First-principles data

| formula | system | theory | remark | result |
|---|---|---|---|---|
| amorphous Ga-Zn mixed oxide with a molar Ga-to-Zn ratio of 1:5 | Zn atom (bonded to 4 O; 2.57 Å from the defect) at interstitial H (charge +1; as a hydroxyl; nearest metals Ga at 2.3 Å, Zn at 2.6 Å, Ga at 2.7 Å, Zn at 2.9 Å and Zn at 3.1 Å) | LAK on r2SCAN geometries | such values missed their lab check; a learned potential made the glass | ⁶⁷Zn NMR quadrupolar coupling parameter C_Q 19.6 MHz |
| near-interface Si dangling bond backed by three Si, HfO2 on Si(001) | 0.6 Å into the Si from interface 1, the upper (001) face of Si against HfO2, total charge 0, reaction: Si-H → bare Si + H in a nearby bond | RPBE + transition-state theory with a kT/h prefactor | one path at one site in one model; the same calculation in HSE06 missed its lab check | order of magnitude, log10(k/s⁻¹), of the forward rate with zero-point vibrational energy correction at 125 °C -13.4; order of magnitude, log10(k/s⁻¹), of the forward rate with zero-point vibrational energy correction at 400 °C -2.4 |